Computed values

An ordered alloy with Ge on 1 of 16 Ru sites in Ru [P6$_{3}$/mmc] (neutral Ru15Ge cell of symmetry P-6m2, in tension along [0001], other stresses relaxed) was studied in r²SCAN (remark: run without spin, though a magnetic state lies lower at the highest stress), where its separation of the ruthenium–germanium neighbours most extended by the load at 10% applied tensile strain equals 2.926 Å, its separation of the ruthenium–germanium neighbours most extended by the load at 11.2% applied tensile strain equals 2.966 Å, its separation of the ruthenium–germanium neighbours most extended by the load at 12.5% applied tensile strain equals 3.017 Å and its separation of the ruthenium–germanium neighbours most extended by the load at 15% applied tensile strain equals 3.110 Å.